| Crystal | Case | Functional | Remark | Energy barrier from the adsorbed reactants to the transition state [eV] | Energy of the transition state with respect to the infinitely separated reactants [eV] | Reverse activation barrier [eV] |
|---|---|---|---|---|---|---|
| α-cristobalite SiO2(101) surface with 4.9 single silanols/nm² | etch step (*NH)2(*O)SiF + H2O(g) → (*NH)2SiF(OH) + *OH (H2O breaking the Si-O back bond; NH in place of two of the site's O neighbours), in-plane cell area of 1.63 nm² | rev-vdW-DF2//r²SCAN+rVV10 | r2SCAN+rVV10 missed its lab check on barriers | 1.84 | 1.18 | 1.00 |